Compound; Space group; Case; Method; Remark; Calculated E_g^dir [eV]; experiment
CuPt-type In₀.₅Ga₀.₅P; -; (101̄0) plane strained biaxially by +3%, remaining dimensions unchanged; DFT (LDA); doubtful: the gap is so narrow that the bands may be crossed or inverted; 0.134; unstrained In0.5Ga0.5P (CuPt-ordered, R3m): band gap 1.85 eV (298 K, ordered alloy, smallest gap observed)
Rh₄S₃OCl₄; P3m1; -; GW (G₀W₀@r2SCAN); -; 1.905; -
Sr₄As₂ClBr; P2/m; (100) plane strained biaxially by +2%, remaining dimensions unchanged; HISS; -; 2.230; -
MgCd₂Zn₅S₈; P3m1; -; DFT-HSE06; -; 2.812; -
LiSc₂NbO₆; R3; -; DFT-HSE06; -; 5.519; -
CuAuCdGeTe₄; I4̄; -; revPBE0; -; 0.965; -
ordered In₀.₈Al₀.₂As; I4̄m2; in the unit cell of In₄AlP₅; B3PW91; -; 1.696; -
Cs₂HfBr₅I; I4mm; ε_[110] = -2%, uniaxial; DFT-HSE06; -; 3.807; -